crystal; space group; case; functional; remark; isotropic ⁹¹Zr HFCC [MHz]
monoclinic ZrO2; P21/c; Sc on Zr's site next to a vacancy of O, charge 0, spin 1/2, on the O site with 3 Zr at a mean 2.09 Å, about C1 symmetry, nucleus: Zr with 7 O at 2.06 to 2.27 Å, 3.4 Å from the atom with the most spin; DD-PBE0 on HSE06 geometries; "hardly checked against measurements for such a metal; much of the isotropic part may be the PAW potential's error; the isotropic part is numerically unsure by about 3 MHz; the orbital term is left out, and may be large; the isotropic part lacks core polarization"; -8.60